{"compound": "GaAlAg2Sc2", "space_group": "Amm2, orthorhombic", "method": "PBEsol", "remark": "doubtful: the cell and its end members may not have kept one structure", "E_mix (ref. ScAgGa and ScAgAl, both P-6m2) [meV per atom]": -1.314}